Calculated properties

| Crystal | Symmetry | Case | Method | Upper cut-off frequency enclosing 50% of the integrated spectral thermal conductivity κ(ω) [cm⁻¹] | Upper cut-off frequency enclosing 90% of the integrated spectral thermal conductivity κ(ω) [cm⁻¹] |
|---|---|---|---|---|---|
| ordered CuAlTe1.5Se0.5 | C2 | T/K = 300 | r²SCAN+rVV10 | 34 | 74 |
| Mg2ZnAs2 | P3m1 | at 300 K | r2SCAN | 57 | 123 |
| Y6NiSi2S14 | P3 | at 600 K | r2SCAN | 44 | 95 |
| Fr2VCl6 | I4/mmm | at 300 K | r²SCAN+U+rVV10 | 25 | 42 |
| CdAsP | I212121 | at 300 K | r2SCAN | 30 | 95 |
| PtSe2F | P-1 | T/K = 300 | r²SCAN+rVV10 | 46 | 111 |
| ZnAlAsSe | R3m | at 600 K | r2SCAN | 56 | 123 |
| SrTcO3 | Pnma | T/K = 600 | r2SCAN | 88 | 581 |